Calculated properties

formula; symmetry; functional; shear modulus (Hill average) [GPa]; Young's modulus (Hill average) [GPa]; elastic constant C11 [GPa]; elastic constant C12 [GPa]; elastic constant C13 [GPa]; elastic constant C33 [GPa]
PdNi₆; R3̄m, No. 166; MACE-MPA-0 (machine-learned potential); 89.45; 234.5; 350.1; 152.7; 121.4; 366.8
PbCo2F6; P-31m; SevenNet-l3i5 (machine-learned potential); 20.19; 54.76; 96.87; 57.54; 50.83; 69.97